Calculations on HfFe4Ge6(001) (I-42m) (4.3 Å thin film) with HSE06 hybrid DFT yield a largest spin moment on one atom of 2.996 μB.
Calculations on Cs2GeBrCl4I (I4mm) with r2SCAN meta-GGA yield a hole mass (harmonic mean over directions) of 1.194 m_e, a shear modulus (Hill average) of 6.38 GPa, a Young's modulus (Hill average) of 16.18 GPa, an elastic constant C11 of 22.83 GPa, an elastic constant C12 of 6.72 GPa and an elastic constant C13 of 8.75 GPa.
Calculations on the (100) surface of ZrAl2Si (I4/mmm) (9.6 Å film) with vdW-DF-C09 yield a work function of 4.26 eV.
Calculations on WIrRh3Ni3 (P-4m2) with MS-PBEl yield a density of states within about 0.4 eV of the Fermi level of 1.162 states/eV per atom, a spin polarisation near the Fermi level of -8.91 % and a largest spin moment on one atom of 0.596 μB.
Calculations on Pd3PtCu4 (Im-3m) with EAM (force field) yield a highest zone-centre vibration of the computed cell of 246.9 cm⁻¹ and an energy of mixing from PdCu and PtCu in the Pm-3m structure of 35.83 meV/atom.
With r²SCAN-L, we obtain for the (110) surface of LiTaRuSi (F-43m) (14.8 Å film) (remark: doubtful: it includes the strain energy of another functional's geometry) a surface energy of 2.11 J/m².
Calculations on Ti4BiN2S (P-6m2) with DFT (PBEsol) yield a lowest optical phonon at the zone centre (negative if imaginary) of 73.69 cm⁻¹.
With r2SCAN meta-GGA, we obtain for SrAu2AgGe(010) (Imm2) (9.0 Å thin film) a theoretical band gap of 0.00 eV.
Calculations on Sc3Pt2Ag3 (P-62m) with MACE-MPA-0 (machine-learned potential) yield a shear modulus (Hill average) of 34.38 GPa, a Young's modulus (Hill average) of 90.16 GPa, an elastic constant C11 of 137.8 GPa, an elastic constant C12 of 63.78 GPa, an elastic constant C13 of 56.01 GPa and an elastic constant C33 of 100.9 GPa.
Calculations on a neutral Ga monovacancy in ordered Ga0.25Al0.75P0.25Sb0.75 (R3m) (32 atoms per supercell) with HSEsol yield a density of states within about 0.4 eV of the Fermi level of 0.237 states/eV per atom.
With r²SCAN+D3(BJ), we obtain for a neutral Cl monovacancy (next to 2 Mg and 1 V) in MgV2Cl6 (C2/m) (27 atoms per supercell) (remark: not the ground state) a mean outward shift of the defect site's first shell of neighbours of -0.025 Å and a largest shift of a host atom of 0.142 Å.
With r2SCAN meta-GGA, we obtain for HfRhGe(10-10) (P-62m) (11.3 Å thin film) a theoretical band gap of 0.00 eV.